Computed values

TASK on r2SCAN geometries gives rutile GeO2:H (P42/mnm) with H_O on 1.04% of O sites, 7.5×10²⁰ cm⁻³ (neutral dopants in a periodic supercell, undoped r2SCAN lattice parameters, without SOC) (remark: not checked against measurements) a dopant scattering potential for electrons (rms matrix element times cell volume, between states 0.62 Å⁻¹ apart and 1.07 eV from the band edge) of 250 eV Å³.
r2SCAN ΔSCF on HSE06 geometries gives an O atom (bonded to 1 Si at 1.61 Å and 1 Hf at 2.00 Å with an angle of 130°; 4.9 Å from the defect's centre; 0.8 Å into the amorphous SiO2 from the interface) at an O vacancy with added 2 H (charge +2; 0.1 Å into the monoclinic HfO2 from the interface) in a stack of (001)-oriented monoclinic HfO2 on amorphous SiO2 (remark: atoms' shifts narrowly missed their lab check; one small model of the interface; includes this model's interface dipole) a core-level O 1s binding-energy shift (relative to the mean line inside the monoclinic HfO2 without the defect) of 0.65 eV.
RPBE//r2SCAN+rVV10 predicts that the removal of one surface atom as SiI4(g) on 4H-SiC(000-1), with one H on each top C atom, after replacing 12.2 H per nm² by I (0.98 nm² cell) (remark: not checked against measurements; a rebuilt layer, which a real surface needn't reach; an upper bound; on the hexagonally stacked one of this polytype's two terraces) has a removal energy (at the easiest site found, with any ligands taken from the surface) of -1.35 eV.
r2SCAN+rVV10 gives m-phase ZrO2 (P21/c) with a tin content of 6.25% of all cations (on a (001) polar-phase template at +2% epitaxial strain, in its own energetically favored orientation, one Zr30Sn2O64 quasirandom configuration) (remark: not checked against measurements) a calculated band gap (counting any defect levels) of 4.0 eV.
r2SCAN with HSE06 band edges predicts that an Ar_{i} center in β-MoSi2 (at the chemical-potential limit giving the lowest formation energy, Δμ(Ar) = 0 eV (elemental reference)) (remark: an unsure finite-size correction; a lower state may be missing; the defect may not keep this charge in a larger cell; not checked against measurements) has a formation energy with Fermi level at valence band top (charge -4) of 16.87 eV.
LAK on r2SCAN geometries gives F-43m BAs with [Mg_B] = 2.3×10²¹ cm⁻³ (6.25% of B sites) (neutral dopants in a periodic supercell, undoped r2SCAN lattice parameters, without SOC) (remark: the same calculation in HSE06 missed its lab check) a calculated change in the band gap (undoped host with as many holes in jellium) of 0.036 eV, an optical effective mass (undoped host with as many holes in jellium) of 0.389 m_e and a unscreened plasma energy (undoped host with as many holes in jellium) of 2.84 eV.
DFT (PBEsol) gives the band of the bend of OH bonded to two Al (mixed with the Al-O stretch of O bonded to two Al and Zn; the 3rd highest in wavenumber of 4 such; 4 modes per cell) at the reacting site after the step O-SiMe3* + ZnEt2 → O-ZnEt* + SiMe3Et (earlier: SiMe3(NMe2) binds at O-H and loses NMe2 as HNMe2) on hydroxylated α-Al2O3(0001), with 15.3 bridging OH per nm² (1.4 nm² cell) (remark: not checked against measurements; another conformer than in r2SCAN+rVV10; the product may have lower forms; less sure, as it couples to atoms that were held) an infrared intensity (per cell, field normal to the surface) of 54 km/mol.
HSE06 on r2SCAN geometries predicts that an O atom (bonded to 2 In, 1 Ga and 1 Zn; 3.26 Å from the defect) at interstitial H (charge -1; as a hydroxyl; nearest metals Zn at 2.3 Å, Zn at 2.6 Å, In at 2.7 Å, In at 2.9 Å and In at 2.9 Å) in amorphous In-Ga-Zn-O (In:Ga:Zn = 5:1:6) (remark: such values missed their lab check; a learned potential made the glass; it may ionize in a larger cell; metals trap two of the electrons, and in HSE06 such forms are almost never as stable as charge +1; includes a lasting rearrangement of the glass) has a quadrupole coupling C_Q of ¹⁷O of -3.28 MHz.
r2SCAN+rVV10 predicts that polar orthorhombic (Pca21) HfO2 with Tb on 12.5% of the cation sites and compensating vacancies on 3.12% of the O sites (stress-free, one quasi-random Hf28Tb4O62 cell, uniform polarization reversal through the tetragonal structure) (remark: not checked against measurements) has a switching barrier of 42.1 meV per formula unit, an energy of the reversed state relative to the start, with the dopants left in place of 38.5 meV per formula unit and a spontaneous polarization (half the charge switched along c) of 37.2 μC/cm².
HSE06 hybrid DFT gives C on N's site next to Sc on Al's site in wurtzite AlN (P63mc) (charge 0, spin 1/2, about C3v symmetry, nucleus: N with 4 Al at 1.90 to 1.93 Å, 5.13 Å from the atom with the most spin) a principal ¹⁴N hyperfine value (smallest in size) of 0.14 MHz, a principal ¹⁴N hyperfine value (middle in size) of 0.14 MHz, a principal ¹⁴N hyperfine value (largest in size) of 0.79 MHz and a core-polarization part of the isotropic ¹⁴N hyperfine coupling of -0.17 MHz.
r2SCAN+rVV10//rev-vdW-DF2 gives the conversion of surface-bound CH3CH2I to surface-bound CH2CH2I and one H adatom on Rh(111) with acac preadsorbed at an areal density of 1.9 nm⁻² (1.57 nm² cell, acac: acetylacetonate) (remark: the same calculation in rev-vdW-DF2 missed its lab check on clean surfaces' barriers; the slab's lower magnetic state isn't used) an activation barrier from the adsorbed reactant of 0.89 eV.
r2SCAN meta-GGA gives Al3Ti (I4/mmm, No. 139) (D0₂₂, (010)[100] shear, other stress components relaxed) a strain energy (at 21% shear strain) of 257.6 meV/atom, a strain energy (at 24.5% shear strain) of 330.0 meV/atom and a strain energy (at 28% shear strain) of 400.9 meV/atom.
HSE06 hybrid DFT gives substitutional As on the Ga site near the interface of In0.5Ga0.5As grown pseudomorphically on InP(001) (depth 2.3 Å in In0.5Ga0.5As from interface 1, 4 As nearest neighbours) (remark: one site in one model; shallow levels aren't counted) a stable charge with the Fermi level at the VBM of In0.5Ga0.5As of 2 e and a stable charge with the Fermi level at the CBM of In0.5Ga0.5As of 0.00 e.
G0W0@ωB97X-D3(BJ)//ωB97X-D3(BJ) gives gaseous SnMe2(OMe)2 (name: dimethoxodimethyltin) (remark: not checked against measurements) a binding energy of occupied level 2 (counted from the highest, with levels of like energy grouped) of 10.3 eV, a binding energy of occupied level 3 (counted from the highest, with levels of like energy grouped) of 10.9 eV, a binding energy of occupied level 4 (counted from the highest, with levels of like energy grouped) of 11.2 eV, a binding energy of occupied level 5 (counted from the highest, with levels of like energy grouped) of 13.0 eV, a binding energy of occupied level 6 (counted from the highest, with levels of like energy grouped) of 14.3 eV and a binding energy of occupied level 7 (counted from the highest, with levels of like energy grouped) of 14.5 eV.
LAK on r2SCAN geometries gives an O atom (bonded to 2 In and 2 Zn; 3.46 Å from the defect) at an O vacancy (charge 0; the missing O was bonded to 2 In and 2 Zn; nearest metals Zn at 1.6 Å, Zn at 1.7 Å, In at 2.0 Å, In at 2.3 Å and Ga at 3.3 Å) in amorphous In-Ga-Zn-O (In:Ga:Zn = 5:1:3) (remark: such values missed their lab check; a learned potential made the glass; the structure isn't a minimum in HSE06) a quadrupole coupling C_Q of ¹⁷O of 2.48 MHz.
r2SCAN+rVV10 predicts that a C atom (in C3H9Si; bonded to 3 H and Si; one of 3 alike) of reacted SiMe3(OMe) (split into C3H9Si (on O) and CH3O (on Zr)) on pristine monoclinic ZrO2(-111) (coverage 0.75 × 10¹⁴ cm⁻²) (remark: other products may be lower) has a bond length C-H of 1.09 Å, a bond length C-Si of 1.87 Å and a height above the adsorbate-free surface's top heavy atom of 2.3 Å.
r2SCAN+rVV10 gives a substrate-free film of 8 cation planes cut parallel to (100) from a halite-type ZnO crystal (Fm-3m) (2×2 in-plane cell, uptake of 4 H2O per face per 36 Å²) (remark: not checked against measurements) a mean bond length of O bound to 5 cations (at the surface) of 2.04 Å, a mean Bader charge of O bound to 5 cations (at the surface) of -1.29 e, a mean bond length of OH bound to 1 cation (at the surface) of 1.99 Å, a mean Bader charge of OH bound to 1 cation (at the surface) of -0.69 e, a mean bond length of OH bound to 5 cations (at the surface) of 2.26 Å and a mean Bader charge of OH bound to 5 cations (at the surface) of -0.69 e.
harmonic transition-state theory on optB88-vdW//rev-vdW-DF2 predicts that the reaction Si3H8* → SiH3SiH2* + SiH3* on Si-terminated MnP-type RhSi(011) (axes b < a < c) precovered with 4.4 CH2CHCH2 per nm² (surface cell area 1.58 nm²) (remark: the same calculation in rev-vdW-DF2 missed its lab check on clean surfaces' barriers; no saddle, and the path may rise further) has a log10 of the forward rate constant in s⁻¹ (200 °C) of -15.3, a log10 of the forward rate constant in s⁻¹ (300 °C) of -10.1, a log10 of the forward rate constant in s⁻¹ (400 °C) of -6.5 and a log10 of the reaction probability per collision from the gas (300 °C, if the layer doesn't block it) of -21.7.
r2SCAN+rVV10 predicts that polar orthorhombic (Pca21) HfO2 with Ca on 6.25% of the cation sites and compensating vacancies on 3.12% of the O sites ((111) film at 0% biaxial strain, one quasi-random Hf30Ca2O62 cell, uniform polarization reversal with oxygen crossing the cation planes, through Pbcm) (remark: not checked against measurements) has a switching barrier of 157.1 meV per formula unit, an energy of the reversed state relative to the start, with the dopants left in place of 0.0 meV per formula unit, a spontaneous polarization (half the charge switched along c) of 64.8 μC/cm² and a spontaneous polarization (normal to the film) of 37.6 μC/cm².
HSE06 on r2SCAN+rVV10 geometries gives polar orthorhombic (Pca21) Hf0.5Zr0.5O2 with Ti on 12.5% of the cation sites ((111) film at 0% biaxial strain, one quasi-random Hf14Zr14Ti4O64 cell, lowest unconstrained path found for polarization reversal in 32 formula units) (remark: not checked against measurements; may be too low) a switching barrier of 19.6 meV per formula unit.
DD-r2SCAN gives Si_{Hf}–Nb_{Hf} in monoclinic HfO2 (ground-state configuration in each charge state) (remark: not checked against measurements) a relaxation volume (charge +1, Fermi level at the valence band top) of -5.1 Å³, a relaxation volume (charge +1, Fermi level at the conduction band bottom) of -3.9 Å³, a slope of the formation energy with tensile biaxial strain in the (001) plane (charge +1, Fermi level at the valence band top) of 173 meV/% and a slope of the formation energy with tensile strain under uniaxial stress along [100] (charge +1, Fermi level at the valence band top) of 32 meV/%.
rev-vdW-DF2 predicts that Se2Cl2(s) (molecular crystal, space group P21/c, Z = 4 in the primitive cell) (remark: the crystal's bond lengths may be wrong, to judge by measurements) has a mean Se-Cl bond length of 2.305 Å, a mean Se-Se bond length of 2.251 Å, a shortest intermolecular Se-Cl contact of 3.02 Å, a shortest intermolecular Cl-Cl contact of 3.43 Å and a shortest intermolecular Se-Se contact of 3.70 Å.
r2SCAN ΔSCF on r2SCAN+rVV10 geometries gives a surface O atom (bonded to 3 In, and to Si of the adsorbate; 0.3 Å below the adsorbate-free surface's top heavy atom) beside the adsorbed product of the step O-H* + Si2Cl6 → O-Si(SiCl3)Cl2* + HCl (SiCl3 = trichlorosilyl) on hydroxylated (111)-oriented slab of bixbyite In2O3 with 3.4 bridged OH groups per nm² (coverage 0.56 × 10¹⁴ cm⁻²) (remark: its lab check passed, but had no case like this; the product may have lower forms) a core-level O 1s binding energy (from the vacuum level of the adsorbate-free surface, calibrated to one measured line) of 535.20 eV, a core-level O 1s binding-energy shift (relative to the substrate's own line) of 1.33 eV, an initial-state part of the O 1s shift (relative to the substrate's own line) of 0.74 eV and a final-state (screening) part of the O 1s shift (relative to the substrate's own line) of 0.59 eV.
HSE06 on r2SCAN geometries predicts that a Zn atom (bonded to 4 O at 1.91 to 2.01 Å) in a-GaZnO (Ga:Zn = 1:5) (pristine structure from quench run 6) (remark: such values missed their lab check; a learned potential made the glass) has a quadrupole coupling C_Q of ⁶⁷Zn of 11.0 MHz.